Computed values

The reaction SiH3Cl(g) → SiH2Cl* + H* (dissociative adsorption; SiH2Cl goes to the Ge atom and H to the Si atom) at the two atoms of one dimer (bare Si and bare Ge) on otherwise H-covered Si(001)-2×1 (2.36 nm² cell) was studied in transition-state theory on r2SCAN+rVV10 (remark: this method missed its lab check on barriers), where its log₁₀ of the first-order rate constant for reaction from the adsorbed state, in s⁻¹, at 800 °C equals 11.6 and its log₁₀ of the first-order rate constant for reaction from the adsorbed state, in s⁻¹, at 1000 °C equals 11.7.
The reaction SiHCl3(g) → SiHCl2* + Cl* (dissociative adsorption; SiHCl2 goes to the As atom and Cl to the Si atom) at the two atoms of one dimer (bare Si and bare As) on otherwise H-passivated Si(001)-2×1 surface (surface cell area 2.36 nm²) was studied in transition-state theory on rev-vdW-DF2//r2SCAN+rVV10 (remark: r2SCAN+rVV10 missed its lab check on barriers), where its log₁₀ of the first-order rate constant for reaction from the adsorbed state, in s⁻¹, at 800 °C equals 8.1.
The reaction SiH3CH3(g) → SiH2CH3* + H* (dissociative adsorption) at two neighbouring atoms of a step's edge (bare Si and bare Si) on otherwise H-saturated Si(001)(2×1) containing SB steps without rebonding (surface cell area 4.73 nm²) was studied in transition-state theory on HSE06-D3(BJ)//r2SCAN+rVV10 (remark: r2SCAN+rVV10 missed its lab check on barriers; a spin crossing wasn't calculated), where its log₁₀ of the first-order rate constant for reaction from the adsorbed state, in s⁻¹, at 800 °C equals 11.6 and its log₁₀ of the first-order rate constant for reaction from the adsorbed state, in s⁻¹, at 1000 °C equals 11.7.
The reaction SiH2* → SiH* + H* (decomposition of an adsorbed fragment; the group's H moves to a surface Si atom that is bonded to its site) bridging neighbouring atoms of two dimers in one row (Si and Si) on otherwise clean Si(001)-2×1, with one C atom just under the site (2.36 nm² cell) was studied in transition-state theory on r2SCAN+rVV10 (remark: this method missed its lab check on barriers; a state with two lone dangling bonds may have a lower, spin-polarized form), where its base-10 logarithm of the barrier-crossing rate constant in s⁻¹ at 400 °C equals 8.2, its base-10 logarithm of the barrier-crossing rate constant in s⁻¹ at 600 °C equals 9.3, its base-10 logarithm of the barrier-crossing rate constant in s⁻¹ at 800 °C equals 10.0 and its base-10 logarithm of the barrier-crossing rate constant in s⁻¹ at 1000 °C equals 10.4.
Within transition-state theory on rev-vdW-DF2//r2SCAN+rVV10, the reaction O-Zr(C5H5)(NMe2)2* + O3 → O-Zr(C5H5)(NMe2)(NMeCH2-OOOH)* (oxidant's insertion; following O-H* + ZrCp(NMe2)3 → O-Zr(C5H5)(NMe2)2* + HNMe2; the grafted Zr is bonded to one O of the surface) on α-cristobalite SiO2(101) with single silanols (one OH per surface Si) at 4.9 per nm² (surface cell area 1.63 nm²) (remark: not checked against measurements; a lower path may exist; an electron probably moves on adsorption; one determinant describes ozone poorly; the surface has already gained unpaired spins) is found to have a log₁₀ of the first-order rate constant for reaction from the adsorbed state, in s⁻¹, at 100 °C of 8.1, a log₁₀ of the first-order rate constant for reaction from the adsorbed state, in s⁻¹, at 200 °C of 8.9, a log₁₀ of the first-order rate constant for reaction from the adsorbed state, in s⁻¹, at 300 °C of 9.5 and a log₁₀ of the first-order rate constant for reaction from the adsorbed state, in s⁻¹, at 400 °C of 9.9.
Within transition-state theory on rev-vdW-DF2//r2SCAN+rVV10, the reaction H* + H* → H2(g) (recombinative desorption; both atoms leave one Ge atom) with both atoms from the first of two neighbouring top atoms that aren't dimerised (GeH-H and GeH-H) on hydrogen-covered germanium (001)-2×1 surface with its in-plane lattice parameter changed by −1.5% (surface cell area 2.48 nm²) (remark: r2SCAN+rVV10 missed its lab check on barriers) is found to have a base-10 logarithm of the barrier-crossing rate constant in s⁻¹ at 300 °C of 1.2, a base-10 logarithm of the barrier-crossing rate constant in s⁻¹ at 400 °C of 3.1 and a base-10 logarithm of the barrier-crossing rate constant in s⁻¹ at 500 °C of 4.4.
Within transition-state theory on r2SCAN+rVV10, the etch step *AuF + *F → AuF2(g) (the Au is an adatom, and takes F from the terrace) on F-covered Au(111) (7.7 F atoms per nm² on the terrace) (surface unit cell of 1.16 nm²) (remark: not checked against measurements; the initial surface has a lower form; the products lie above the transition state) is found to have a log10 of the first-order rate constant k (s⁻¹) for crossing the barrier at 25 °C of 11.5, a log10 of the first-order rate constant k (s⁻¹) for crossing the barrier at 250 °C of 11.9 and a log10 of the first-order rate constant k (s⁻¹) for crossing the barrier at 600 °C of 12.2.
The reaction N-H* + N-TiCl3* → (N)2TiCl2* + HCl (later ligand exchange; following N-H* + TiCl4 → N-TiCl3* + HCl; the grafted Ti is bonded to one N and two NH of the surface) on TiN(111), with a full layer of NH in the places of the next N (0.93 nm² cell) was studied in transition-state theory on r2SCAN+rVV10 (remark: this method missed its lab check on barriers; the products lie above the transition state), where its log10 k_int (k_int in s⁻¹, from an intermediate) at 100 °C equals 5.6, its log10 k_int (k_int in s⁻¹, from an intermediate) at 200 °C equals 7.1, its log10 k_int (k_int in s⁻¹, from an intermediate) at 300 °C equals 8.1 and its log10 k_int (k_int in s⁻¹, from an intermediate) at 400 °C equals 8.8.
The reaction O-H* + Hf(NMe2)4 → O-Hf(NMe2)3* + HNMe2 (first ligand exchange) on hydroxylated monoclinic ZrO2(-111) with 4.5×10¹⁴ cm⁻² bridging OH groups (surface cell area 1.33 nm²) was studied in transition-state theory on ωB97M-V//r2SCAN+rVV10 (remark: r2SCAN+rVV10 missed its lab check on barriers), where its log₁₀ of the first-order rate constant for reaction from the adsorbed state, in s⁻¹, at 100 °C equals 9.1, its log₁₀ of the first-order rate constant for reaction from the adsorbed state, in s⁻¹, at 200 °C equals 10.0, its log₁₀ of the first-order rate constant for reaction from the adsorbed state, in s⁻¹, at 300 °C equals 10.5 and its log₁₀ of the first-order rate constant for reaction from the adsorbed state, in s⁻¹, at 400 °C equals 10.9.
Within transition-state theory on rev-vdW-DF2//r2SCAN+rVV10, the reaction O-H* + GaMe3 → O-GaMe2* + CH4 (first ligand exchange) on hydroxylated α-Al2O3(0001) surface (15.3 bridging OH nm⁻²) (surface cell area 1.37 nm²) (remark: r2SCAN+rVV10 missed its lab check on barriers) is found to have a log₁₀ of the first-order rate constant for reaction from the adsorbed state, in s⁻¹, at 100 °C of 0.0, a log₁₀ of the first-order rate constant for reaction from the adsorbed state, in s⁻¹, at 200 °C of 2.7, a log₁₀ of the first-order rate constant for reaction from the adsorbed state, in s⁻¹, at 300 °C of 4.5 and a log₁₀ of the first-order rate constant for reaction from the adsorbed state, in s⁻¹, at 400 °C of 5.7.
Within transition-state theory on ωB97M-V//r2SCAN+rVV10, the ligand transfer F* + BCl3 → Cl* + BFCl2, which hands Cl to a top Ga atom (originally bonded to 5 F) on 5-coordinated surface site of GaF3 (01-12) (surface unit cell of 2.01 nm²) (remark: r2SCAN+rVV10 missed its lab check on barriers; a lower path may exist; the products lie above the transition state; the saddle may be that of another motion) is found to have a log10 of the first-order rate constant in s⁻¹ for reaction of the adsorbed reactant at 150 °C of 11.3, a log10 of the first-order rate constant in s⁻¹ for reaction of the adsorbed reactant at 250 °C of 11.7 and a log10 of the first-order rate constant in s⁻¹ for reaction of the adsorbed reactant at 350 °C of 11.9.
The reaction O-H* + O-Sn(NMe2)3* → (O)2Sn(NMe2)2* + HNMe2 (later ligand exchange; following O-H* + Sn(NMe2)4 → O-Sn(NMe2)3* + HNMe2; the grafted Sn is bonded to one O and one OH of the surface) on hydroxylated beta-Ga2O3 (010) surface with 5.8 terminal and 5.8 bridging OH groups per square nanometre (surface cell area 1.37 nm²) was studied in transition-state theory on RPBE//r2SCAN+rVV10 (remark: r2SCAN+rVV10 missed its lab check on barriers; a higher saddle may lie on the way; the products lie above the transition state), where its log10(k/s⁻¹) from the start of the reaction path at 100 °C equals 10.4, its log10(k/s⁻¹) from the start of the reaction path at 200 °C equals 10.8, its log10(k/s⁻¹) from the start of the reaction path at 300 °C equals 11.1 and its log10(k/s⁻¹) from the start of the reaction path at 400 °C equals 11.3.
Within transition-state theory on RPBE//r2SCAN+rVV10, the reaction N-H* + HfCl4 → N-HfCl3* + HCl (first ligand exchange) on NH2/NH-terminated β-Si3N4(10-10) (4.5 NH2 nm⁻², 4.5 NH nm⁻²) (surface cell area 1.32 nm²) (remark: r2SCAN+rVV10 missed its lab check on barriers; the products lie above the transition state) is found to have a log₁₀ of the first-order rate constant for reaction from the adsorbed state, in s⁻¹, at 100 °C of 5.7, a log₁₀ of the first-order rate constant for reaction from the adsorbed state, in s⁻¹, at 200 °C of 7.2, a log₁₀ of the first-order rate constant for reaction from the adsorbed state, in s⁻¹, at 300 °C of 8.1 and a log₁₀ of the first-order rate constant for reaction from the adsorbed state, in s⁻¹, at 400 °C of 8.7.
The reaction (O)2Hf(NMe2)2* + H2O → (O)2Hf(NMe2)(OH)* + HNMe2 (co-reactant's ligand exchange; following O-H* + Hf(NMe2)4 → O-Hf(NMe2)3* + HNMe2 and then O-H* + O-Hf(NMe2)3* → (O)2Hf(NMe2)2* + HNMe2; the grafted Hf is bonded to four O of the surface) on hydroxylated m-HfO2(-111) (2.3 terminal OH nm⁻², 2.3 bridging OH nm⁻²) (surface cell area 1.31 nm²) was studied in transition-state theory on RPBE//r2SCAN+rVV10 (remark: r2SCAN+rVV10 missed its lab check on barriers; the barrier may be largely the molecule's release from another site; the products lie above the transition state), where its log₁₀ of the first-order rate constant for reaction from the adsorbed state, in s⁻¹, at 100 °C equals 7.4, its log₁₀ of the first-order rate constant for reaction from the adsorbed state, in s⁻¹, at 200 °C equals 8.5, its log₁₀ of the first-order rate constant for reaction from the adsorbed state, in s⁻¹, at 300 °C equals 9.3 and its log₁₀ of the first-order rate constant for reaction from the adsorbed state, in s⁻¹, at 400 °C equals 9.8.
The etch step *In + *PH + HF(g) + HF(g) → *In-F + *PH-H + HF(g) (HF splitting its H-F bond over In and PH, with a second HF as the proton's relay) on InP(100)-(2×2), ending in P dimers with one H each (surface unit cell of 1.39 nm²) was studied in transition-state theory on rev-vdW-DF2//r2SCAN+rVV10 (remark: not checked against measurements), where its log10 of the first-order rate constant in s⁻¹ for reaction of the adsorbed reactant at 25 °C equals 1.0, its log10 of the first-order rate constant in s⁻¹ for reaction of the adsorbed reactant at 250 °C equals 5.9 and its log10 of the first-order rate constant in s⁻¹ for reaction of the adsorbed reactant at 600 °C equals 8.5.
The reaction HfCl3* → HfCl2* + Cl* (further dissociation; following HfCl4 → HfCl3* + Cl*; the grafted Hf is bonded to three O of the surface) on wurtzite-structured ZnO(10-10) with no adsorbates (surface cell area 1.34 nm²) was studied in transition-state theory on r2SCAN+rVV10 (remark: not checked against measurements), where its base-10 logarithm of the barrier-crossing rate constant in s⁻¹ at 100 °C equals 11.9, its base-10 logarithm of the barrier-crossing rate constant in s⁻¹ at 200 °C equals 12.1, its base-10 logarithm of the barrier-crossing rate constant in s⁻¹ at 300 °C equals 12.2 and its base-10 logarithm of the barrier-crossing rate constant in s⁻¹ at 400 °C equals 12.2.